DFT results

YTi2Fe9 (R-3m), j: 1.15, double counting: fixed, bands: r2scan, kelvin: 600 by r2SCAN+DMFT at 600 K with J = 1.15 eV and a fixed double counting, paramagnetic, with an assumed rate for phonons -> paramagnet's resistivity at 600 K by DMFT 122 μΩ cm, paramagnet's Seebeck coefficient at 600 K by DMFT -1 μV/K